Calculated properties

[DD-RSH-CAM] In3Ga5Se6S2 [Pm], neutral vacancy on the S sublattice (next to 3 Ga), 32-atom cell (remark: doubtful: the cell, or its vacuum, may be too small for this result): calculated widest band gap in the vicinity of the Fermi level = 1.585 eV, calculated electronic gap between occupied and empty levels = 1.585 eV
[HSE] BeZnSe2 [Pna21]: calculated widest band gap in the vicinity of the Fermi level = 3.602 eV, calculated electronic gap between occupied and empty levels = 3.602 eV
[PBEsol+D3] Sn3Si3N8 [P-6]: calculated widest band gap in the vicinity of the Fermi level = 1.413 eV, calculated electronic gap between occupied and empty levels = 1.413 eV
[RS-DDH] rock-salt PbSe [Fm-3m], Ti substituting for Pb, 1 in 16: calculated widest band gap in the vicinity of the Fermi level = 0.818 eV [expt.: undoped PbSe (Fm-3m): band gap = 0.27 eV (approximate)]